Computed values

According to rev-vdW-DF2//r2SCAN+rVV10, hydroxylated monoclinic HfO₂(001) (7.6 bridging OH per nm²) with adsorbed N₂H₄ (molecular adsorption, coverage 0.95 nm⁻²) (remark: not checked against measurements) has an adsorption energy E_ads (negative = exothermic) of -1.28 eV.
According to RPBE, vacancy-trapped boron in cubic Fe (space group No. 229) (FM, B coordinated by 14 Fe) has a smallest ħω of the three localized B modes in a rigid host lattice of 22 meV, an energy quantum of the second-highest of the three localised boron vibrations with the host held fixed of 22 meV and a highest of the three localised-mode energies of boron (frozen host) of 22 meV.
At the r2SCAN-D4//ωB97X-D3(BJ) level, the gas-phase dissociative ionization e⁻ + Ni(OH)(dmap) → Ni(dmap)⁺ + OH + 2 e⁻ (dmap: 1-dimethylamino-2-propoxo) (remark: not checked against measurements) shows a 0 K thermochemical threshold energy of 10.50 eV.
At the rev-vdW-DF2 level, the band of the antisymmetric C-H stretch of CH3 bonded to Si (2 modes per cell) at the reacting site after the step SiH3CH3(g) → SiH2CH3* + H* (at the two atoms of one dimer (bare Ge and bare Ge)) on pristine Ge(001)(2×1) (2.6 nm² supercell) (remark: the product may have lower forms) shows a harmonic freq. (intensity-weighted avg.) of 3009 1/cm.
According to r2SCAN ΔSCF on r2SCAN+rVV10 geometries, an N atom (bonded to 2 C and Al) of intact adsorbed Al(NMe2)3 on CoSi₂(111) (bare, Si-Co-Si termination) (coverage 0.91 × 10¹⁴ cm⁻²) (remark: not checked against measurements; the hole is probably overscreened in this small cell) has a core-level N 1s binding-energy shift (relative to N bonded to 2 C and Al in gaseous Al(NMe2)3, after adding the adsorbate-free surface's work function) of -0.52 eV and a final-state (screening) part of the N 1s shift (relative to N bonded to 2 C and Al in gaseous Al(NMe2)3, after adding the adsorbate-free surface's work function) of -1.54 eV.
According to PBEsol ΔSCF on r2SCAN+rVV10 geometries, a surface Al atom (bonded to 6 Al, and to N of the adsorbate; 0.7 Å above the adsorbate-free surface's top heavy atom) beside the adsorbed product of the step SiH3(NiPr2) → SiH3* + NiPr2* on bare (111)-oriented aluminum surface (coverage 0.91 × 10¹⁴ cm⁻²) (remark: its lab check passed, but had no case like this; the product may have lower forms) has an E_B(Al 2p3/2) (E_F = 0, calibrated to one experimental line) of 72.74 eV and an E_B(Al 2p3/2) − E_B(substrate Al 2p3/2) of 0.10 eV.
At the r2SCAN with semicore states level, an In atom (bonded to 6 O at 2.09 to 2.26 Å) in a-In–Ga–Zn–O with cation ratio In:Ga:Zn = 4:1:1 (defect-free, melt-quenched sample 6) (remark: such values missed their lab check, which had only other elements; a learned potential made the glass; the sign means little, as η is near 1) shows a ¹¹⁵In NQCC (C_Q) of -159 MHz.
At the transition-state theory on r2SCAN+rVV10 level, the ligand transfer F* + Hacac → acac* + HF, which hands acac to a top Al atom (originally bonded to 5 F) on a-AlF₃ (surface unit cell of 1.39 nm²) (remark: this method missed its lab check on barriers; a higher saddle may lie on the way; a lower path may exist; one site of one small amorphous model; the barrier may be largely the molecule's release from another site; the products lie above the transition state) shows a lg(k/s⁻¹) at 150 °C, reactant already adsorbed of -6.0, a lg(k/s⁻¹) at 250 °C, reactant already adsorbed of -2.3 and a lg(k/s⁻¹) at 350 °C, reactant already adsorbed of 0.3.